Computed values

GeN4Si2 (space group P21/m), (001) plane strained biaxially by -1.6% | HSE06@PBE | theoretical bandgap: 5.16 eV
cubic molybdenum trioxide, with the lattice vectors of ReO3 | PBE | theoretical bandgap: 0.00 eV; vs experiment: unstrained MoO3 (α): band gap 3.0 eV (approximate, reported values vary from 2.7 to 3.2 eV)
BrCaCsI2 (space group Pmmm) | LDA | theoretical bandgap: 3.38 eV
C2Ge8SiSn (space group Cm), biaxially strained by +1.6% in the (010) plane, cell otherwise fixed | GFN1-xTB (tight binding) | theoretical bandgap: 0.00 eV